First-principles data

crystal  symmetry  system  theory  remark  result
reaction RuCp(CO)2* → RuCp(CO)* + CO* on Ru(10-11)  -  -  optB88-vdW//rev-vdW-DF2  the same calculation in rev-vdW-DF2 missed its lab check  activation energy from the adsorbed reactant 0.16 eV
gas-phase dissociative ionization e⁻ + ZnEt(NH2) → ZnEt + NH2⁺ + 2 e⁻  -  -  r2SCAN-D4//ωB97X-D3(BJ)  not checked against measurements  thermodynamic energy threshold E_thr at 0 K 14.46 eV
the reaction CH2C(CH)CH2* → CH2C(CH)CH* + H* on Ru/Si-terminated CsCl-type RuSi(110)  -  -  harmonic transition-state theory on RPBE//rev-vdW-DF2  -  log10 of the forward rate coefficient in s⁻¹ at 200 °C 2.6; log10 of the forward rate coefficient in s⁻¹ at 300 °C 4.4; log10 of the forward rate coefficient in s⁻¹ at 400 °C 5.6; log10 of the reverse reaction rate per site in s⁻¹ at unit coverages and 300 °C 10.0
(101) surface of α-cristobalite SiO2 with 4.9 Q³ silanols/nm²  -  band of the skeletal bend at CH bonded to two C (mixed with the C-C stretch of CH bonded to two C; skeletal bend at C bonded to two C and Si; the higher in wavenumber of 2 such; one mode per cell) at the reacting site after the step O-H* + SiPh(OMe)3 → O-SiPh(OMe)2* + MeOH, 1.6 nm² surface cell  rev-vdW-DF2  not checked against measurements; the product may have lower forms  IR band intensity per simulation cell (electric field along the surface normal) 0.7 km/mol
an O vacancy near the interface of Hf0.5Zr0.5O2/SiO2 on Si(001)  -  1.7 Å into the amorphous SiO2 from interface 3, the second interface of SiO2 with Hf0.5Zr0.5O2, at a site bonded to 2 Si  TASK  one site in one model; shallow levels aren't counted  stable charge q for E_V ≤ E_F ≤ E_C of Si 0.00 e
m-HfO2(-111), initially bare, θ(HBr) = 10.7 nm⁻²  -  1.31 nm² supercell  RPBE//r2SCAN+rVV10  a rebuilt layer, which a real surface needn't reach  shift of the vacuum level from the unmodified surface, relative to the potential deep in the slab 1.30 eV
bimolecular oxidative-addition reaction between W(CO)5(g) and SiH4(g) producing WH(SiH3)(CO)5(g)  -  -  CCSD(T)//ωB97X-D3(BJ)  the same calculation in ωB97M-V missed its lab check on transition metals' reaction enthalpies; the bond is only partly broken in the product  Δ_rH(298 K) -94.4 kJ/mol
single Cu adatom on Mo(110) with 0.25 ML Ge substituted into the top layer  -  -  transition-state theory on RPBE with r2SCAN+rVV10's prefactor  not checked against measurements; the added element's arrangement is assumed; the prefactor is assumed, and may be tenfold off  single-path rate of place exchange between adatom and surface atom at 25 °C 0.068 s⁻¹; single-path rate of place exchange between adatom and surface atom at 100 °C 33 s⁻¹; single-path rate of place exchange between adatom and surface atom at 250 °C 38000 s⁻¹; single-path rate of place exchange between adatom and surface atom at 400 °C 1.9e+06 s⁻¹
amorphous In-Ga-Zn-O (In:Ga:Zn = 1:3:2)  -  Ga atom (bonded to 4 O; 2.43 Å from the defect) at interstitial H (charge +1; as a hydroxyl; nearest metals Zn at 2.4 Å, Ga at 2.4 Å, In at 2.7 Å, Zn at 3.1 Å and In at 3.1 Å)  HSE06 on r2SCAN geometries  such values missed their lab check; a learned potential made the glass  gallium-71 quadrupolar coupling C_Q -16.5 MHz
amorphous InGaZnO4 (cooled at 3 K/ps)  -  O atom (bonded to 3 In and 1 Zn; to 3 In without the defect; 3.69 Å from the defect) at an O vacancy holding one H (charge -1; as H on metal; the missing O was bonded to 1 In, 1 Ga and 2 Zn; nearest metals Zn at 1.6 Å, Zn at 1.9 Å, Ga at 2.2 Å, In at 2.6 Å and Ga at 3.0 Å)  HSE06 on r2SCAN geometries  such values missed their lab check; a learned potential made the glass; metals trap two of the electrons, and in HSE06 such forms are almost never as stable as charge +1  C_Q(¹⁷O) 2.22 MHz
clean Ge(100)-p(2×2) surface with asymmetric dimers  -  C atom (in C2H5Zn; bonded to 2 H, C and Zn) of reacted ZnEt2 (split into C2H5Zn (on Ge) and C2H5 (on Ge)), coverage = 0.78/nm2  r2SCAN on r2SCAN+rVV10 geometries  other products may be lower  C Bader charge (ground state) -0.32 e; Q_Bader of C (final state, incl. core-hole charge) -1.13 e; increase in the adsorbate's Bader electron population with the core hole (an overestimate of the charge transfer) 0.40
Dy2O3  Ia-3, No. 206  calcium substitutional on dysprosium, 8a site, CN = 6 (O), d_avg = 2.28 Å  DD-RSH-CAM  -  shortest Ca–O bond length, q = -1 2.34 Å; off-center displacement of Ca (charge state -1) 0.00 Å